Cd3Zn5Te8 in R3m / PET-MAD-S 1.6 (machine-learned potential) / volume: 30.9 Å3/atom